Calculated properties

We ran GFN1-xTB (tight binding) on ordered Si0.375Ge0.625 (space group Pm, no. 6) (remark: doubtful: the gap is so narrow that the bands may be crossed or inverted) and found that its computed bandgap energy is 0.1 eV.
We ran HSE06@PBE on AlAsBN (space group P-6m2, no. 187) (ε_biax = -0.5% in the (0001) plane) and found that its computed bandgap energy is 1.0 eV.